TbRhSn (space group P-62m); r2SCAN; permittivity at 633 nm (ε1) 10; permittivity at 633 nm (ε2) 18